DFT results

formula & symmetry & method & remark & lowest q = 0 optical phonon frequency ν_opt (minus sign if imaginary) [cm-1] \\
\hline
Pb2CdSnTe4 & R3m & MACE-MPA-0 (machine-learned potential) & - & 33.31 \\
MnPd₄ & I4/m & GGA-PBEsol & not the ground state & 129.1 \\
Zr₃TaSi₂ & Fmm2 & PET-MAD-S 1.6 (machine-learned potential) & - & 112.0 \\
CdZn4S2Te3 & Cm & Stillinger-Weber (force field) & - & 72.66 \\
Hf₂Co₄Ga₃ & C2/m & GGA-PBEsol & - & 71.53 \\
Rh₂AgSn₄ & R3̄m & PET-MAD-S 1.6 (machine-learned potential) & - & 62.27 \\
BaMo₂F₈ & Immm & SevenNet-l3i5 (machine-learned potential) & not the ground state & 43.49 \\
SrPdAuSn₂ & P4/nmm & PET-MAD-S 1.6 (machine-learned potential) & - & -30.78 \\
HgGeSe & Pmn2₁ & r²SCAN & doubtful: it relaxed to a cell whose proportions differ from the given one's by over 8% & 14.04 \\
Co₄Pt₅Ni & P4/mmm & GGA-PBEsol & - & 49.80 \\
CdHg₄SSe₄ & I4̄m2 & PET-OMat-S (machine-learned potential) & - & 22.28 \\
MoGaO₃ & C2/c & GGA-PBEsol & not the ground state & 86.55 \\